orthorhombic CuCeNaTe3 [Cmcm, no. 63]
functional: r²SCAN+rVV10
effective mass of electrons: 49.00 m_0

trigonal TiYbSbO6 [P312, no. 149]
functional: DFT (r2SCAN)
effective mass of electrons: 18.00 m_0

monoclinic RuNaO2F2 [P21/c, no. 14]
functional: DFT (r2SCAN)
effective mass of electrons: 1.10 m_0

tetragonal Eu2TeF2 [I4/mmm, no. 139]
functional: DFT (r2SCAN)
effective mass of electrons: 0.52 m_0

monoclinic NaCs2AsO4 [P21/m, no. 11]
functional: DFT (r2SCAN)
effective mass of electrons: 0.42 m_0

Y3Ag3TiSe8 [R-3m]
functional: r²SCAN+rVV10
effective mass of electrons: 1.80 m_0

alpha-iron sesquioxide [R-3c, no. 167]
functional: r²SCAN+U
effective mass of electrons: 7.70 m_0

monoclinic LaPb2NaSe4 [P2/m, no. 10]
functional: r²SCAN+rVV10
effective mass of electrons: 0.50 m_0

orthorhombic MnNa3OS3 [Cmc21, no. 36]
functional: DFT (r2SCAN)
effective mass of electrons: 1.90 m_0

four-layer hexagonal barium ruthenate
functional: hybrid DFT (HSE06)
effective mass of electrons: 0.98 m_0

K2Gd4Cu4S9 [C2/m]
functional: DFT (r2SCAN)
effective mass of electrons: 0.84 m_0

SrCaSi2P4 [I-4]
functional: DFT (r2SCAN)
effective mass of electrons: 0.74 m_0

Cs2LiSmBr6 [Fm-3m]
functional: r²SCAN+rVV10
effective mass of electrons: 1.40 m_0

orthorhombic silver niobium oxide [Pbcm, no. 57]
functional: DFT (r2SCAN)
effective mass of electrons: 0.64 m_0

orthorhombic Zn2SiO5 [Imm2, no. 44]
functional: DFT (r2SCAN)
effective mass of electrons: 0.54 m_0

monoclinic UCdLi2S4 [P2/m, no. 10]
functional: DFT (r2SCAN)
effective mass of electrons: 4.20 m_0

tetragonal CmVO4 [I41/amd, no. 141]
functional: DFT (r2SCAN)
effective mass of electrons: 1.30 m_0

epsilon-magnesium hydroxyphosphate
functional: DFT (r2SCAN)
effective mass of electrons: 0.49 m_0

beta-erbium disilicate
functional: DFT (r2SCAN)
effective mass of electrons: 0.51 m_0

tetragonal MoYBa2O6 [I4/mmm, no. 139]
functional: r²SCAN+U
effective mass of electrons: 1.30 m_0

tetragonal Ag2LaO4 [I41/a, no. 88]
functional: DFT (r2SCAN)
effective mass of electrons: 3.00 m_0

tetragonal RuOF [P42/m, no. 84]
functional: DFT (r2SCAN)
effective mass of electrons: 8.80 m_0

trigonal WInScO6 [P-31c, no. 163]
functional: DFT (r2SCAN)
effective mass of electrons: 1.20 m_0

monoclinic ScRb2Si4O10F [P21/m, no. 11]
functional: DFT (r2SCAN)
effective mass of electrons: 0.52 m_0

C10H28Cl4P4Si [P-1]
functional: r²SCAN+rVV10
effective mass of electrons: 1.60 m_0

tetragonal OsNa4O5 [I4, no. 79]
functional: DFT (r2SCAN)
effective mass of electrons: 5.00 m_0

monoclinic SnCaI4 [C2/m, no. 12]
functional: r²SCAN+rVV10
effective mass of electrons: 0.46 m_0

ZnNiTiO4 [P4122]
functional: r²SCAN+U
effective mass of electrons: 2.10 m_0

triclinic Ag3P2O8 [P1, no. 1]
functional: DFT (r2SCAN)
effective mass of electrons: 2.50 m_0

orthorhombic AgNa2PS4 [Pmn21, no. 31]
functional: DFT (r2SCAN)
effective mass of electrons: 1.20 m_0

AgPbBiCl6 [P-31c]
functional: r²SCAN+rVV10
effective mass of electrons: 0.95 m_0

orthorhombic HfAgYS4 [Imma, no. 74]
functional: DFT (r2SCAN)
effective mass of electrons: 0.43 m_0